Calculated properties

formula, space group, method, bulk modulus [GPa]
InCuCa, "P6̄2m, hexagonal", PET-OMat-S (machine-learned potential), 49
La2Pd2SiAs, P-6m2, PET-OMAD-S (machine-learned potential), 92